Calculated properties

formula  symmetry  case  experiment  functional  result
GaCoO3(20-1) slab  #12  no spin  -  r²SCAN  IP 6.3 eV
AlInN2  #122  -  -  DD-r²SCANH with spin-orbit coupling  bandgap difference (lowest direct − fundamental, DD-r2SCANH) 0.00 eV
Pd5SnGe2  I4/mcm  -  -  GGA-PBEsol  density ρ 10.69 g/cm³; energy relative to competing phases 89 meV/atom; density of states at the Fermi level 0.29 per eV per atom
Rh2La3As2O4  #139  -  -  r²SCAN  magnetization M 0.0 μB per atom
Be2ZnO3  #36  temperature: 300  -  r²SCAN  r2SCAN-BTE phonon thermal conductivity at 300 K, maximised over all directions 34.13 W/(m K); κL (avg., isotopically pure, 300 K, r2SCAN-BTE) 32.97 W/(m K); proportion of heat-carrying phonon scattering due to four-phonon interactions in an r2SCAN BTE calculation at 300 K 4.4 %; Λ at κ_cum/κL = 0.5 (r2SCAN phonon BTE, 300 K) 293.0 nm; lattice contribution to the thermal conductivity along a at 300 K (Boltzmann transport, r2SCAN functional) 28.74 W/(m K); κ_lat,b (300 K, BTE, r2SCAN) 32.36 W/(m K)
Ti7AlLa4Ba4O21N3  #1  -  -  r²SCAN with the gap of HSE06, with independent particles  film RI at 193 nm 2.19
Mg3La2Li(02-21) slab  #166  -  -  r²SCAN  surface formation energy 0.8 J/m2
La2Pd11Ga3Th4O10  P4mm  -  -  r²SCAN  density ρ 9.70 g/cm³; energy relative to competing phases 84 meV/atom; atomisation energy per atom 6.07 eV/atom; density of states at the Fermi level 0.21 per eV per atom
Tl4SiS4  #9  -  Tl4SiS4 (phase not stated): band gap 2.2 eV  HSEsol  computed band-gap energy 2.4 eV
RhFe5O9  #158  -  -  r²SCAN  G-modulus 80 GPa; Young modulus 214 GPa
Sn3Pb2Ba8Sb3O24(110) slab  #221  -  -  r²SCAN  surface formation energy 0.9 J/m2
TlPF6 (thallium hexafluorophosphate)  #205  -  -  HSE  computed lowest direct bandgap 7.55 eV; computed energy gap including spin-orbit interaction 7.11 eV